Within r2SCAN meta-GGA, an In atom (bonded to 5 O; 3.75 Å from the defect) at interstitial H (charge -1; as a hydroxyl; nearest metals In at 2.4 Å, In at 2.7 Å, In at 2.7 Å, In at 3.3 Å and In at 3.4 Å) in amorphous In-Zn oxide (In:Zn = 2:1) (remark: such values missed their lab check, which had only other elements; a learned potential made the glass; it may ionize in a larger cell; metals trap two of the electrons, and in HSE06 such forms are almost never as stable as charge +1; the sign means little, as η is near 1) is found to have a quadrupole coupling constant C_Q of ¹¹⁵In of -228 MHz and an asymmetry parameter of the nuclear quadrupole interaction of 0.93. An In atom (bonded to 5 O; 3.53 Å from the defect) at interstitial H (charge -1; as H on metal; nearest metals In at 1.8 Å, In at 1.9 Å, Zn at 2.2 Å, Zn at 3.5 Å and In at 3.5 Å) in amorphous indium-zinc oxide (5:1 In:Zn) was studied in LAK on r2SCAN geometries (remark: such values missed their lab check, which had only other elements; a learned potential made the glass; usually not the lowest form at this charge; the sign means little, as η is near 1), where its quadrupole coupling constant C_Q of ¹¹⁵In equals -119 MHz. Within r2SCAN with semicore states, an In atom (bonded to 6 O at 2.07 to 2.52 Å) in glassy In2O3 (defect-free, quenched sample 6) (remark: such values missed their lab check, which had only other elements; a learned potential made the glass) is found to have a quadrupole coupling constant C_Q of ¹¹⁵In of 178 MHz.